DFT results

CsCl-type CoGa, uniaxial strain ∥ [001]: +3.6%, transverse dimensions constant by r2SCAN meta-GGA => mean Fermi velocity 2.779 10⁵ m/s, energy relative to the unstrained cell 11.43 meV/atom, uniaxial stress, positive in tension 7.842 GPa
CrNi3 (space group Pmmm), +1% biaxial strain in the (001) plane by optB86b-vdW => mean Fermi velocity 2.425 10⁵ m/s, largest spin moment on one atom 0.000 μB
YSb (space group Pm-3m, No. 221), with the lattice vectors of LaSb by MS-PBEl (remark: doubtful) => mean Fermi velocity 3.780 10⁵ m/s
InAs (space group P-6m2) by DFT (PBEsol) (remark: doubtful) => mean Fermi velocity 9.778 10⁵ m/s
NaBi (space group P63/mmc, No. 194) by DFT (PBEsol) => mean Fermi velocity 4.145 10⁵ m/s
TaNbN2 (space group P-3m1, No. 164), (11-20) biaxial strain, ε_∥ = +1.5%, ε_⊥ = 0 by MS-B86bl (remark: doubtful) => mean Fermi velocity 4.467 10⁵ m/s
ZnBi2 (space group P-3m1, No. 164), shear strain of +3.6% between the [1-100] and [0001] directions by optB88-vdW => mean Fermi velocity 6.516 10⁵ m/s, shear stress -0.003 GPa
GaMnRh2 (space group P4/mmm, No. 123) by MVS (remark: doubtful) => mean Fermi velocity 3.807 10⁵ m/s
PtGe (space group P63/mmc, No. 194), with the lattice vectors of NiGe by MS2 (remark: doubtful) => mean Fermi velocity 11.50 10⁵ m/s
TiMoRu2 (space group P4/mmm, No. 123), ε_biax = +0.8% in the (100) plane by TPSS => mean Fermi velocity 4.316 10⁵ m/s
Sc2OsPd (space group P4/mmm) by r2SCAN meta-GGA (remark: doubtful) => mean Fermi velocity 5.252 10⁵ m/s
Ni3Al (space group I4/mmm) by r2SCAN+rVV10 => mean Fermi velocity 1.810 10⁵ m/s